DFT results

* InScYN3 (No. 44): PET-MAD-S 1.6 (machine-learned potential) K0 182 GPa
* Ta2HfSi9C12 (No. 157): PET-OMat-S (machine-learned potential) K0 190 GPa
* In4Al4As3PBi4 (No. 44): PET-OMat-S (machine-learned potential) K0 44 GPa
* CoRhFe2 (No. 123): PBEsol K0 223 GPa
* Al8CuCoRu2 (No. 123): PET-OMat-S (machine-learned potential) K0 114 GPa
* TaNbPN (P1): PET-MAD-S 1.6 (machine-learned potential) K0 222 GPa
* titanium orthosilicate (No. 65): PBE K0 241 GPa
* MoW4Ta3 (No. 25): PET-OMat-S (machine-learned potential) K0 240 GPa
* ordered Ge2.5Si0.5N4 (No. 216): MACE-MPA-0 (machine-learned potential) K0 211 GPa
* lithium gallium sulfide (No. 31): PBEsol K0 43 GPa
* Zn3Ti2Ge3 (C2/m): PET-OMat-S (machine-learned potential) K0 92 GPa
* PbSnSTe (R3m): PET-OMat-S (machine-learned potential) K0 34 GPa